DFT results

crystal & space group & method & result \\
\hline
Na2Cu2PoO6 & C2/m & r2SCAN+U & ⟨V_Bader⟩(Na) 8.3 Å³; ⟨V_Bader⟩(Cu) 10.4 Å³; ⟨V_Bader⟩(Po) 12.0 Å³; ⟨V_Bader⟩(O) 15.4 Å³ \\
PdAu3Al & C2/m, No. 12 & DFT (r2SCAN) & minimum palladium–aluminum bond distance d_min 2.54 angstrom; minimum gold–aluminum bond distance d_min 2.66 angstrom \\
Hf2ZrNiPd3As4 & Pm, No. 6 & DFT (r2SCAN) & avg. Bader charge (Hf) 1.74 e; avg. Bader charge (Zr) 1.66 e; avg. Bader charge (Ni) -0.14 e; avg. Bader charge (Pd) -0.53 e; avg. Bader charge (As) -0.86 e \\
La6Au5In & Immm, No. 71 & DFT (r2SCAN) & interband contribution to ε_2 at 0.5 eV 75; interband contribution to ε_2 at 0.75 eV 42; interband contribution to ε_2 at 1 eV 29; interband contribution to ε_2 at 1.25 eV 24; interband contribution to ε_2 at 1.5 eV 20; interband contribution to ε_2 at 2 eV 16 \\
Ca3Ru & Pnma, No. 62 & DFT (r2SCAN) & ratio of absorption cross-section to particle volume for a small sphere suspended in water at wavelengths of 400 to 700 nm 24 μm²/μm³; ratio of absorption cross-section to particle volume for a small sphere suspended in water at wavelengths of 700 to 1350 nm 6.5 μm²/μm³ \\
V3Mn4Fe & P4/mmm, No. 123 & DFT (r2SCAN) & real part of the dielectric constant at a wavelength of 633 nm 6.2; imaginary relative permittivity (2nk) at 633 nm 17 \\
TlSn2Br5 & I4/mcm, No. 140 & r2SCAN+rVV10 & avg. Bader charge (Tl) 0.72 e; avg. Bader charge (Sn) 1.18 e; avg. Bader charge (Br) -0.62 e \\
RbCoF4 & P-1, No. 2 & r2SCAN+U & bulk/shear modulus ratio 2.56; longitudinal wave velocity 3.16 km/s; speed of sound (transverse waves) 1.60 km/s; v_m 1.80 km/s; T_Debye 212 K; glass limit of κ_lat 0.56 W/m·K \\
Ac3PdO6 & P-1, No. 2 & DFT (r2SCAN) & avg. Bader charge (Pd) 1.02 e; avg. Bader charge (Ac) 2.25 e; avg. Bader charge (O) -1.29 e \\
Ba2TaN3 & Cmcm & r2SCAN shifted to the HSE06 gap & refractive index extrapolated to infinite wavelength 2.35; electronic dielectric constant 5.52; refractive index at 589 nm 2.50; zero-frequency electronic birefringence Δn(0) 0.128; Δn at 589 nm 0.127; photon energy hν at the 1 per micron onset of direct absorption 2.97 eV \\
Ba4Ag4Si2Te9 & Pbam & r2SCAN+rVV10 & bulk/shear modulus ratio 1.96; longitudinal wave velocity 3.30 km/s; speed of sound (transverse waves) 1.82 km/s; v_m 2.03 km/s; T_Debye 190 K; glass limit of κ_lat 0.38 W/m·K \\
Nb3AsP6O24 & R3 & r2SCAN with spin–orbit coupling & valence-band spin splitting Δ_v 0.00 meV; SOC-induced conduction-band spin splitting 0.00 meV \\
RbAu(SeO4)2 & C2/m, No. 12 & hybrid DFT (HSE06) & calculated energy gap 3.2 eV \\
TlSnS3 & P-1, No. 2 & r2SCAN+rVV10 & average volume per atom 26 Å³/atom \\
CsLiGeP2 & C2/m, No. 12 & r2SCAN+rVV10 & V_zz at the Cs nucleus 12.5 ×10²¹ V/m²; EFG asymmetry parameter η at the Cs site 0.25; magnitude of C_Q(Cs) 1.04 MHz; position of the highest-frequency peak in the cesium NQR spectrum 0.221 MHz; V_zz at the Li nucleus -0.088 ×10²¹ V/m²; EFG asymmetry parameter η at the Li site 0.37 \\
K2Zn2Si8O19 & C2, No. 5 & DFT (r2SCAN) & shear elastic modulus 38.4 GPa; elastic modulus 91.8 GPa; Poisson's coefficient ν 0.20; calculated density 2.94 g/cc; bulk modulus under hydrostatic loading 45.1 GPa; elastic anisotropy index Aᵁ 0.69 \\